{"formula": "SbAs", "sg": "R3m", "case": "+1.5% shear strain between [11-20] and [0001]", "xc": "LDA", "lowest optical phonon frequency at Γ (imaginary shown as negative) [cm^-1]": 119.7}
{"formula": "In2GaN3", "sg": "Imm2", "xc": "PBE", "lowest optical phonon frequency at Γ (imaginary shown as negative) [cm^-1]": 105.1}
{"formula": "delta-titanium hydride", "sg": "Fm3̄m, cubic", "xc": "PBE", "lowest optical phonon frequency at Γ (imaginary shown as negative) [cm^-1]": 1108}
{"formula": "trigonal AlBN₂", "sg": "P3m1, trigonal", "xc": "PBE", "lowest optical phonon frequency at Γ (imaginary shown as negative) [cm^-1]": 304.8, "one-third of the trace of the high-frequency dielectric tensor": 4.904}
{"formula": "rhombohedral magnesium iodide", "sg": "R3̄m, rhombohedral", "case": "-2.4% (0001) biaxial strain", "xc": "vdW-DF", "lowest optical phonon frequency at Γ (imaginary shown as negative) [cm^-1]": 62.45}
{"formula": "orthorhombic In₂GaSb₃", "sg": "Imm2, orthorhombic", "xc": "PBEsol", "lowest optical phonon frequency at Γ (imaginary shown as negative) [cm^-1]": 39.71}
{"formula": "hexagonal Ag₂Hg", "sg": "P6/mmm, hexagonal", "case": "using the Ag₂Bi cell parameters", "xc": "PBE+D3(BJ)", "lowest optical phonon frequency at Γ (imaginary shown as negative) [cm^-1]": -48.80}
{"formula": "trigonal Ti₃CN₂", "sg": "P3̄m1, trigonal", "case": "+1.5% (0001) biaxial strain", "xc": "GFN1-xTB (tight binding)", "lowest optical phonon frequency at Γ (imaginary shown as negative) [cm^-1]": 117.3}
{"formula": "Ca4Bi2O", "sg": "I4/mmm", "case": "+1.5% uniaxial strain along [001]", "xc": "PBEsol", "lowest optical phonon frequency at Γ (imaginary shown as negative) [cm^-1]": -41.19}
{"formula": "cubic rubidium sulfide", "case": "at p = 3 GPa", "xc": "PBEsol", "lowest optical phonon frequency at Γ (imaginary shown as negative) [cm^-1]": 98.07, "one-third of the trace of the high-frequency dielectric tensor": 3.375, "n∞ (orientational average)": 1.837, "birefringence n∥ − n⊥ relative to the optic axis": 0.000}
{"formula": "orthorhombic ordered Ga₀.₂₅Al₀.₇₅As", "sg": "Amm2, orthorhombic", "case": "+1.2% (100) biaxial strain", "xc": "GFN1-xTB (tight binding)", "lowest optical phonon frequency at Γ (imaginary shown as negative) [cm^-1]": 42.40}
{"formula": "AgO4I", "sg": "I-42m", "case": "+1% biaxial strain in the (001) plane", "xc": "MACE-MPA-0+D3(BJ) (machine-learned potential)", "lowest optical phonon frequency at Γ (imaginary shown as negative) [cm^-1]": 68.26}
{"formula": "GeSnSe4", "case": "sheet", "xc": "PBEsol", "lowest optical phonon frequency at Γ (imaginary shown as negative) [cm^-1]": 65.06}
{"formula": "cubic indium monotelluride", "sg": "Fm3̄m, cubic", "case": "+1% (001) biaxial strain", "xc": "PBE", "lowest optical phonon frequency at Γ (imaginary shown as negative) [cm^-1]": 65.87}
{"formula": "rhombohedral ordered AlSe₀.₅S₀.₅", "sg": "R3m, rhombohedral", "xc": "SevenNet-l3i5+D3(BJ) (machine-learned potential)", "lowest optical phonon frequency at Γ (imaginary shown as negative) [cm^-1]": 58.63}
{"formula": "rhombohedral Ge₇S₃Se₄", "sg": "R3m, rhombohedral", "case": "R3m ordering, 29% unlike pairs", "xc": "MACE-MPA-0 (machine-learned potential)", "lowest optical phonon frequency at Γ (imaginary shown as negative) [cm^-1]": 28.97}